Calculated properties

Hf3InN4 in Pm-3m, No. 221
functional: PBEsol
average DOS within approximately ±0.4 eV of the Fermi level: 0.274 states/eV per atom

ScVAs2Br2 in Pm, No. 6, two-dimensional (2D) nanosheet, 2 layers
functional: rev-vdW-DF2
remark: doubtful
electron affinity (EA): 5.1 eV

brucite-type H2FeO2, two-dimensional (2D) nanosheet, 5 layers
functional: LDA+U
maximum atom-resolved spin moment: 3.588 μB

MgSnBi2 in R3m, No. 160, Cu_{i}×, 28-atom cell, from the pure elements
functional: PBE
E_f: 0.3 eV

Mg3PAs in Pmm2, No. 25, As_{P}×, 30-atom cell, from the pure elements
functional: PBEsol
E_f: 0.1 eV

TaWGe2Si2 in Cm
functional: r2SCAN
average distance d_avg from W to the 10 nearest atoms: 2.691 Å
average distance d_avg from Ta to the 10 nearest atoms: 2.703 Å

TiGeSi(110) in Fdd2, No. 43, 4.2 Å film
functional: r2SCAN
theoretical electronic band gap: 0.0 eV

NiSi in Pmmn, under +0.75% of biaxial strain in the (001) plane
functional: LDA
average DOS within approximately ±0.4 eV of the Fermi level: 0.294 states/eV per atom